Simulation summary

With rev-vdW-DF2, we obtain for the band of the bend of CH bonded to two C and Ru (mixed with the C-C stretch of CH bonded to two C and Ru; the 3rd highest in wavenumber of 5 such; 2 modes per cell) at the reacting site before the step O-Ru(C5H5)* + H2O → O-Ru(OH)* + CpH (earlier: RuCp2 binds at O-H and loses Cp as CpH) on α-cristobalite SiO2(101) slab bearing 4.9 single silanols (≡Si-OH) per square nanometer of surface (cell area 1.6 nm²) (remark: not checked against measurements) an infrared intensity (per cell, field normal to the surface) of 38 km/mol.